Computed values

We ran DFT (LDA) on tetragonal Zn4SSe2Te (I-42m, tetragonal) and found that its bulk elastic modulus is 70 GPa.
When tetragonal Ba2SeF2 (I4/mmm, tetragonal) is calculated with ωB97X, the calculated electronic band gap is 8.32 eV.
When trigonal InGaBP3 (P3m1, trigonal) is calculated with PET-OMat-S+D3(BJ) (machine-learned potential), the bulk elastic modulus is 88 GPa.
When orthorhombic InAl3PAs3 (Pmm2, orthorhombic) (under uniaxial strain of -2% in the [010] direction) is calculated with PET-MAD-S 1.6 (machine-learned potential), the strain-induced change in total energy is 2.984 meV per atom and the σ_uniaxial (tensile > 0) is -2.053 GPa.
We ran DFT-PBEsol on monoclinic Ca2Sn3O8 (C2/m, monoclinic) (remark: without LO-TO splitting) and found that its highest phonon wavenumber at q = 0 (without LO–TO splitting) is 608 cm-1.
We ran DFT-PBEsol on tetragonal BaAl2Si2 (I4/mmm, tetragonal) and found that its crystal density is 3.873 g/cm³, its average nearest-neighbor distance ⟨dNN⟩ is 2.718 Å, its unit cell dimension a is 4.259 Å, its c-axis length is 11.70 Å and its ⟨d⟩ from the Al site to its 4 NNs is 2.555 Å.
When tetragonal Mg3Zr2Ru (P4/mmm, tetragonal) is calculated with PET-OMat-S (machine-learned potential), the bulk elastic modulus is 67 GPa.
When trigonal Zn3S2Se (P31m, trigonal) is calculated with DFT-PBEsol, the calculated electronic band gap is 1.74 eV.